With r2SCAN meta-GGA, we obtain for Fe3V2O8 in R-3m a maximum on-site magnetic moment of 3.50 μB, a spontaneous magnetization of 0.98 T, a modulus of the electron spin polarization P(EF) of 100 % and an E(lowest non-FM order) − E(FM) of 22 meV per magnetic atom.
With r2SCAN+U+rVV10, we obtain for Na11Mn2I4Cl11 in I-4m2 a maximum on-site magnetic moment of 4.46 μB, a spontaneous magnetization of 0.00 T and an E(lowest non-FM order) − E(FM) of -52.1 meV per magnetic atom.
With r2SCAN+rVV10, we obtain for Ni2OF2 in P-3m1 a maximum on-site magnetic moment of 1.64 μB, a spontaneous magnetization of 0.00 T and an E(lowest non-FM order) − E(FM) of -88 meV per magnetic atom.
Calculations on CoNbF6 in Fm-3m with DFT (PBE) yield a maximum on-site magnetic moment of 2.22 μB, a spontaneous magnetization of 0.18 T and an E(lowest non-FM order) − E(FM) of 8 meV per magnetic atom.